TiSi2 in Fm-3m / DFT (PBEsol) (remark: doubtful) / largest local spin magnetic moment μ_spin: 0.143 μB
HfTi2VO8 in Cm / DFT (PBEsol) / largest local spin magnetic moment μ_spin: 0.901 μB
VTiNbO6 in Cm / DFT (r2SCAN) / largest local spin magnetic moment μ_spin: 1.730 μB
V3CrO8 in Cmmm, (001) in-plane biaxial strain of +0.5% / hybrid DFT (HSE06) / largest local spin magnetic moment μ_spin: 2.310 μB
La2FeAlO6 in R-3, -3% uniaxial strain along [0001] / DFT (PBE) / largest local spin magnetic moment μ_spin: 3.829 μB
Cr2O3 in R-3c / DFT (PBE) (remark: not the ground state) / largest local spin magnetic moment μ_spin: 2.687 μB; vs lab value: ordered moment 2.76 μB (corundum, for Cr, extrapolated to 0 K)
Mn3AgN in P-4m2 / HSE03 / largest local spin magnetic moment μ_spin: 3.353 μB; vs lab value: Mn3AgN (Pm-3m): ordered moment 3.1 μB (for Mn)
La2TiCrO7 in Cmc21 / DFT (r2SCAN) / largest local spin magnetic moment μ_spin: 1.990 μB